Simulation summary

- ordered Ge<sub>0.75</sub>Si<sub>0.25</sub>C in P-6m2, neutral Si on the Ge site (site 2 of 2), 32 atoms/cell: r2SCAN+D3(BJ) calculated largest gap near E<sub>F</sub> 1.760 eV, calculated energy separation between the highest filled and lowest empty states 1.760 eV
- CdHg<sub>2</sub>ZnTe<sub>4</sub> in P-4m2, neutral Cd on the Zn site, 32 atoms/cell: r2SCAN+rVV10 calculated largest gap near E<sub>F</sub> 0.405 eV, calculated energy separation between the highest filled and lowest empty states 0.405 eV
- V<sub>2</sub>MoSi in P4<sub>2</sub>/mmc, neutral Si vacancy, 32-atom host supercell, chemical potentials taken from the elemental phases: GGA-PBEsol ΔE<sub>f</sub> 5.42 eV
- TaRu<sub>2</sub>Ge in I4/mmm: r2SCAN meta-GGA average volume per atom 14.7 Å³/atom
- RhCoZnSn in F-43m: PBEsol+DMFT calculated band gap 0.00 eV
- LaRhNiSnAs in P4/nmm, neutral As-on-Rh antisite, 30-atom cell, from the pure elements: GGA-PBEsol ΔE<sub>f</sub> 0.73 eV
- HfCrAl<sub>6</sub> in P4/mmm: LAK electronic DOS in a window of about ±0.4 eV centered on the Fermi energy 0.298 states/eV per atom, degree of spin polarisation around E<sub>F</sub> -23.12 %, maximum site-projected spin moment 3.022 μB
- Al<sub>6</sub>PAs<sub>5</sub> in C2: GGA-PBEsol conduction-band effective mass 0.30 m₀
- Sc<sub>2</sub>Mo<sub>2</sub>C<sub>3</sub> in C2/m: r2SCAN meta-GGA shortest interatomic distance d<sub>min</sub> 2.041 angstrom
- RbO4I in I41/a, (001) surface, 6.5 Å film: SCAN VBM depth below vacuum 8.01 eV
- ZrTiSiGe in Pm, (010) surface, film thickness 12.9 Å: GGA-PBEsol work function 3.78 eV
- Sc<sub>5</sub>InAl<sub>2</sub> in I4/mcm, neutral Sc vacancy (12-fold site), 32-atom host supercell, chemical potentials taken from the elemental phases: WC (remark: doubtful: it includes the strain energy of another functional's geometry) ΔE<sub>f</sub> 2.26 eV
- TiNbMnRu in F-43m, (110) surface, film thickness 4.3 Å: PET-OMat-S (machine-learned potential) surface energy γ 2.32 J/m²
- Ca2Ag2Te2ICl in C2/m: r2SCAN+D3(BJ) (remark: doubtful: the cell and its end members may not have kept one structure) ΔH<sub>mix</sub> relative to CaAgTeI (R-3m) and CaAgTeCl (R-3m) 10.01 meV/atom
- Ta<sub>2</sub>NbRu<sub>4</sub>Co<sub>5</sub> in Pm, neutral Ru vacancy (next to 6 Co, 1 Nb, 2 Ru and 3 Ta), 24-atom host supercell, chemical potentials taken from the elemental phases: HSE06 hybrid DFT (remark: doubtful: it includes the strain energy of another functional's geometry) ΔE<sub>f</sub> 2.68 eV
- SrAu<sub>3</sub>Ge in C2/m, neutral Ge vacancy, 30 atoms/cell: GGA-PBEsol electronic DOS in a window of about ±0.4 eV centered on the Fermi energy 0.367 states/eV per atom